First-principles data

BN (P63mc), wurtzite structure, in shear on (0001) along [1-100], other stresses relaxed | r2SCAN (remark: not checked against measurements; approximate; only a few wavevectors were tested) | ideal strength (true stress, limited by elastic instability) 72.3 GPa | γ_eng at first instability 27.6 %
cobalt (P63/mmc), under a constant hydrostatic pressure of 8 GPa, in tension along [0001], other stresses relaxed, stress and strain counted from the hydrostatic state | PBEsol (remark: not checked against measurements; approximate; only a few wavevectors were tested) | ideal strength (true stress, limited by phonon instability) 35.9 GPa | engineering strain at which the crystal first becomes unstable in tension 11.2 %